α-alumina (space group #167), $\mathrm{V_{O}}$–$\mathrm{C_{O}}$ pair, charge -1, spin 1/2, about C1 symmetry, nucleus: Al with 5 O at 1.86 to 1.97 Å, with the most spin | DD-PBE0 on HSE06 geometries | ²⁷Al nuclear quadrupole coupling constant (NQCC): 4.08 MHz | net spin within the atom's Voronoi cell: 0.290 electrons
amorphous In-Ga-Zn oxide (In:Ga:Zn = 1:1:2), O atom (bonded to 2 Ga and 1 Zn at 1.84 to 1.95 Å), defect-free, quenched sample 2 | r2SCAN with semicore states (remark: such values missed their lab check; a learned potential made the glass) | ¹⁷O QCC (C_Q): 4.95 MHz
the second intermediate in the aqueous cleavage of the Ge-H bond of Ge(GeH3)(OH)2-H (a cluster model of germanium) by F⁻, 3 further explicit waters, etchant at 1 mol/L, associative path; at this point: with the bond broken and a new group on the center | B3LYP-D4/C-PCM | Ge-H bond distance (bond to the leaving group): 3.523 angstrom | Ge-F bond length (entering group): 1.803 angstrom | angle of the new bond relative to the bond to the leaving group: 132 °
self-trapped holes (a peroxide at charge +2) in amorphous Ga-Zn oxide (Ga:Zn = 1:2), on atoms within a few Å of an O site at the top of the valence band, originally bonded to Zn at 1.81 Å, Zn at 1.89 Å, Zn at 1.89 Å | r2SCAN (remark: a learned potential made the glass; not checked against measurements, and a related check on crystals missed; a single hole may be bound too weakly; one site in one model; includes a lasting rearrangement of the glass; a lower form of another sort isn't counted; the holes would rather be in the valence band) | (1+/0) charge transition level below the CBM: 2.06 eV | (1+/0) charge transition level above the VBM: -0.51 eV